Calculated properties

Task: estimate the DFT-PBEsol result for a neutral Cu-on-Mg antisite (next to 1 Cu, 12 Mg and 1 Y) in Mg11YCu (C2/m) (52-atom cell, from the pure elements).
Answer: E<sub>form</sub> 0.5 eV

Task: estimate the DFT-r2SCAN result for the neutral point defect V<sub>Hf</sub> in LaHfP<sub>2</sub> (R-3m, no. 166) (28-atom supercell, referenced to the pure elements).
Answer: E<sub>form</sub> 4.5 eV